Simulation summary

Within WC, ScGaAl2N4 (P-42m) ([001] axis strained uniaxially by -1.5%) is found to have an energy relative to the unstrained cell of 1.056 meV/atom and a uniaxial stress, positive in tension of -1.733 GPa.